Computed values

AcTaO4(010) in C2/c, against: InP by band alignment (HSE06, as a correction to r2SCAN) => HSE06 conduction band offset relative to InP 2.53 eV, HSE06 valence band offset (hole barrier) from InP 1.94 eV, HSE06 barrier min(Φ_e, Φ_h) for injection from InP at the most stable surface 1.94 eV
pyrochlore Y2Hf2O7(211), against: InP by band alignment (HSE06, as a correction to r2SCAN) => HSE06 conduction band offset relative to InP 3.23 eV, HSE06 valence band offset (hole barrier) from InP 0.21 eV, HSE06 barrier min(Φ_e, Φ_h) for injection from InP at the most stable surface 0.21 eV
Gd2MoO6 in C2/c, (42-1) surface by band alignment (HSE06, as a correction to r2SCAN) (remark: about 1.6 eV less on a face of like energy) => HSE06 conduction band offset relative to InP 0.63 eV, HSE06 barrier min(Φ_e, Φ_h) for injection from InP at the most stable surface 0.63 eV
YAgO2(01-12) in R-3m, against: InP by band alignment (HSE06, as a correction to r2SCAN) => HSE06 conduction band offset relative to InP 2.07 eV, HSE06 valence band offset (hole barrier) from InP 0.40 eV, lower of the HSE06 electron and hole injection barriers from InP 0.40 eV
LiAgSc2O4 in P-3m1, (0001) surface, against: InP by band alignment (HSE06, as a correction to r2SCAN) => HSE06 conduction band offset relative to InP 3.85 eV, HSE06 valence band offset (hole barrier) from InP -1.00 eV, lower of the HSE06 electron and hole injection barriers from InP -1.00 eV
Sr4La2Bi2Mg3NiTa4O24(1-11) in P-1, against: InP by band alignment (HSE06, as a correction to r2SCAN) (remark: from the mean of two faces 1.3 eV apart; about 1.0 eV more on a face of like energy) => HSE06 conduction band offset relative to InP 3.09 eV
tetragonal DyNbO4(001) by band alignment (HSE06, as a correction to r2SCAN) (remark: 4f levels left out) => HSE06 conduction band offset relative to InP 1.18 eV, HSE06 valence band offset (hole barrier) from InP 2.92 eV, HSE06 barrier min(Φ_e, Φ_h) for injection from InP at the most stable surface 1.18 eV